{"compound": "Sr2MnO2F2", "space_group": "I4/mmm", "method": "MACE-MPA-0 (machine-learned potential)", "remark": "not the ground state; doubtful: it relaxed to a cell whose proportions differ from the given one's by over 8%", "cell volume per atom [Å3/atom]": 16}
{"compound": "SrCuTeF", "space_group": "P4/nmm", "method": "DFT-LDA", "cell volume per atom [Å3/atom]": 19}